Calculated properties

[r²SCAN+rVV10] bare Ru(0001) surface, Cl atom (bonded to 3 Ru of the surface) of reacted SiCl4 (split into Cl3Si (on Ru) and Cl (on Ru)), adsorption density 0.99 nm⁻² (remark: other products may be lower): shortest bond length Cl-Ru (to the surface) = 2.45 Å, longest bond length Cl-Ru (to the surface) = 2.50 Å, height above the adsorbate-free surface's top heavy atom = 1.9 Å